We ran SevenNet-0 (machine-learned potential) on Ni2Gd (space group Fd-3m) and found that its mean atomic volume is 15.5 Å³/atom.
When Y5N3O3 (space group Pmm2) is calculated with SevenNet-l3i5 (machine-learned potential), the mean atomic volume is 20.7 Å³/atom.